- rhombohedral BaRhAg<sub>2</sub>In<sub>4</sub> intermetallic (space group R-3m): r2SCAN meta-GGA In 5s orbital occupancy per atom 1.3, barycentre of the filled part of the In 5s band referenced to the Fermi energy -5.61 eV, In 5p orbital occupancy per atom 2.3, barycentre of the filled part of the In 5p band referenced to the Fermi energy -2.94 eV
- rhombohedral cesium copper chromium fluoride (Cs<sub>2</sub>Cu<sub>3</sub>CrF<sub>12</sub>) (space group R-3m): r²SCAN+U F 2p orbital occupancy per atom 5.7, fluorine 2p band centre (filled states only, valence band top at zero) -2.99 eV
- monoclinic YSb<sub>3</sub>Te<sub>6</sub> (space group P2<sub>1</sub>/m): r²SCAN+rVV10 Te 5p orbital occupancy per atom 4.3, tellurium 5p band centre (filled states only, valence band top at zero) -2.77 eV
- Ba2RhPtGe (space group P4/nmm): r2SCAN meta-GGA Ge 4s orbital occupancy per atom 1.6, barycentre of the filled part of the Ge 4s band referenced to the Fermi energy -8.91 eV, Ge 4p orbital occupancy per atom 3.1, barycentre of the filled part of the Ge 4p band referenced to the Fermi energy -2.99 eV
- tetragonal Ti<sub>2</sub>Mn<sub>2</sub>Rh<sub>2</sub>GeSi (space group P-4m2): r2SCAN meta-GGA Ge 4s orbital occupancy per atom 1.3, germanium 4s band centre (filled states only, valence band top at zero) -10.33 eV, Ge 4p orbital occupancy per atom 3.1, germanium 4p band centre (filled states only, valence band top at zero) -4.62 eV, Si 3p orbital occupancy per atom 3.0, silicon 3p band centre (filled states only, valence band top at zero) -4.58 eV
- monoclinic Ba<sub>4</sub>BiSbAt<sub>2</sub> (space group P2/m): r²SCAN+rVV10 Sb 5s orbital occupancy per atom 1.8, antimony 5s band centre (filled states only, valence band top at zero) -7.38 eV, Sb 5p orbital occupancy per atom 5.0, antimony 5p band centre (filled states only, valence band top at zero) -0.55 eV, At 6p orbital occupancy per atom 5.7, astatine 6p band centre (filled states only, valence band top at zero) -3.48 eV
- hexagonal LaAgSn intermetallic (space group P-6m2): r2SCAN meta-GGA Sn 5s orbital occupancy per atom 1.4, barycentre of the filled part of the Sn 5s band referenced to the Fermi energy -7.63 eV, Sn 5p orbital occupancy per atom 3.1, barycentre of the filled part of the Sn 5p band referenced to the Fermi energy -2.17 eV
- monoclinic Mn<sub>3</sub>Ti<sub>3</sub>Te<sub>2</sub>O<sub>16</sub> (space group Cm): r²SCAN+U Mn 3d orbital occupancy per atom 5.0, manganese 3d band centre (filled states only, valence band top at zero) -3.94 eV, Ti 3d orbital occupancy per atom 1.9, titanium 3d band centre (filled states only, valence band top at zero) -4.84 eV, Te 5s orbital occupancy per atom 0.7, tellurium 5s band centre (filled states only, valence band top at zero) -11.26 eV
- LaPd4Zn8 (space group I4/mmm): r2SCAN meta-GGA Zn 3d orbital occupancy per atom 10, barycentre of the filled part of the Zn 3d band referenced to the Fermi energy -7.49 eV
- hexagonal TaRu<sub>3</sub> intermetallic (space group P-6m2): r2SCAN meta-GGA Ta 5d orbital occupancy per atom 4.0, barycentre of the filled part of the Ta 5d band referenced to the Fermi energy -2.55 eV, Ru 4d orbital occupancy per atom 7.2, barycentre of the filled part of the Ru 4d band referenced to the Fermi energy -3.08 eV
- trigonal Ta<sub>3</sub>SeIBr<sub>6</sub> (space group P3m1): r²SCAN+rVV10 Ta 5d orbital occupancy per atom 3.9, tantalum 5d band centre (filled states only, valence band top at zero) -2.64 eV, Se 4p orbital occupancy per atom 4.3, selenium 4p band centre (filled states only, valence band top at zero) -3.02 eV, I 5p orbital occupancy per atom 5.2, iodine 5p band centre (filled states only, valence band top at zero) -3.18 eV
- triclinic Sr<sub>4</sub>Fe<sub>2</sub>WMoO<sub>12</sub> (space group P-1): r²SCAN+U Fe 3d orbital occupancy per atom 5.7, iron 3d band centre (filled states only, valence band top at zero) -6.92 eV, W 5d orbital occupancy per atom 3.0, tungsten 5d band centre (filled states only, valence band top at zero) -6.41 eV, Mo 4d orbital occupancy per atom 3.7, molybdenum 4d band centre (filled states only, valence band top at zero) -4.47 eV